We ran PBE0@PBE on Cd1 Mg2 Se4 Zn1 (Pm) (+2% strain along [100], no Poisson relaxation) and found that its calculated band gap is 3.00 eV.
We ran PET-MAD-S 1.6 (machine-learned potential) on Ba2 Hf1 O6 Ti1 (P4/mmm) (remark: doubtful: the cells may differ in a second way, such as a distortion that only some of them made, so their differences needn't come from the stated change) and found that its energy relative to the Pmm2 order is 4.782 meV/atom.
We ran PBE+D3(BJ) on ringwoodite (magnesium orthosilicate) and found that its mean electron mass is 0.37 electron masses.
When L11 PtCu is calculated with PBEsol, the resistivity times mean free path, ρλ (in the basal plane) is 6.521 10⁻¹⁶ Ω m² and the resistivity times mean free path, ρλ (along c) is 14.54 10⁻¹⁶ Ω m².
When Mn2STe (P21/m) (-0.8% uniaxial strain along [001]) is calculated with PBE, the largest spin moment on one atom is 4.057 μB, the energy relative to the unstrained cell is 0.390 meV/atom and the uniaxial stress, positive in tension is -0.678 GPa.
When K3VF7 (P4/mbm) is calculated with PBE+U, the lattice constant a is 8.089 Å and the lattice constant c is 5.692 Å.
When Al5PAs2Sb2 (R3m) is calculated with revTPSS, the mean electron mass is 0.33 electron masses.
We ran PBE on Al2 Bi1 O6 V1 (R3) and found that its energy of formation is -2.19 eV per atom.
When Hf2Ni2GeSi3 (Pm) is calculated with TPSS (remark: doubtful: it includes the strain energy of another functional's geometry), the energy of formation is -0.41 eV per atom.
We ran CHGNet 0.3.0 (machine-learned potential) on a two-dimensional (2D) nanosheet of indium monoselenide (under an in-plane biaxial strain of +0.5%) and found that its energy relative to the unstrained cell is 0.173 meV/atom and its mean in-plane stress, positive in tension is 0.148 N/m.
We ran PET-OMAD-S (machine-learned potential) on ordered W₀.₅Mo₀.₅S₃ (P4/mmm) and found that its bulk modulus is 96 GPa.
When aluminum is calculated with EAM (force field), the elastic Debye temperature is 451.0 K. When Al (Fm-3m) is measured, the Debye temperature is 398 K (fcc).
We ran MACE-MPA-0 (machine-learned potential) on As4 Sb1 Ta1 Zn2 (Pmm2) (remark: without LO-TO splitting) and found that its top optical phonon is 221 cm⁻¹.
We ran r2SCAN on Br3 Pb1 Tl1 (Pm3̄m) (at the lattice parameters of KPbBr₃) (remark: doubtful) and found that its mean electron mass is 0.63 electron masses.
When N2 Sc1 Y1 (C2/m) (under biaxial strain of +3% in the (001) plane) is calculated with PET-MAD-S 1.6+D3(BJ) (machine-learned potential), the volume is 13.5 Å³ per atom.
When calcium diantimonide (P2₁/m) is calculated with PBEsol, the energy of formation is -0.66 eV per atom.
We ran PBEsol on Nb1 S4 Ti1 (Cmmm) and found that its density is 3.841 g/cm³, its mean distance to the nearest neighbour is 2.378 Å, its lattice constant a is 8.311 Å, its lattice constant b is 8.429 Å, its lattice constant c is 3.320 Å and its mean distance from the S site to its 3 nearest neighbours is 2.413 Å.
We ran PBEsol on C2 Si1 W1 (P3m1) and found that its density of states within about 0.4 eV of the Fermi level is 0.354 states/eV per atom.
We ran PET-OMAD-S (machine-learned potential) on Ag3 Se2 Tl1 (C2/m) (under biaxial strain of -0.8% in the (001) plane) and found that its energy relative to the unstrained cell is 0.539 meV/atom and its mean in-plane stress, positive in tension is -0.458 GPa.
We ran PBEsol on C2 Na1 O6 Y1 (C2) (-0.8% strain applied along the [100] axis) and found that its calculated band gap is 4.64 eV.
When α-tungsten monoboride (-3% strain along [110], no Poisson relaxation) is calculated with PBEsol, the energy relative to the unstrained cell is 21.79 meV/atom and the uniaxial stress, positive in tension is -23.33 GPa.
We ran GFN1-xTB (tight binding) on a sheet of NbS2 (+1.5% biaxial strain in its plane) and found that its density of states within about 0.2 eV of the Fermi level is 1.244 states/eV per atom, its energy relative to the unstrained cell is 2.859 meV/atom and its mean in-plane stress, positive in tension is 0.769 N/m.
When Bi2 Ge2 Te5 (Cm) (under biaxial strain of +3% in the (010) plane) is calculated with PBEsol, the calculated smallest direct gap is 0.456 eV.
When Fe1 Mn1 (Pm3̄m) is calculated with r2SCAN, the elastic constant C12 is 95.84 GPa, the elastic constant C44 is 44.94 GPa, the largest spin moment on one atom is 3.294 μB, the Poisson's ratio (Hill average) is 0.339, the longitudinal speed of sound in a polycrystal is 4.911 km/s and the transverse speed of sound in a polycrystal is 2.422 km/s.